Simulation summary

HSE06 predicts that a Ru interstitial in diamond cubic Si (space group Fd-3m) (charge -1, spin 1/2, about D2d symmetry, nucleus: Si with 4 Si at 2.35 to 2.36 Å, 5.94 Å from the atom with the most spin, mean of 4 alike) (remark: the isotropic part lacks core polarization) has a principal ²⁹Si hyperfine value (smallest in size) of 5.18 MHz, a principal ²⁹Si hyperfine value (middle in size) of 5.83 MHz and a principal ²⁹Si hyperfine value (largest in size) of 6.21 MHz.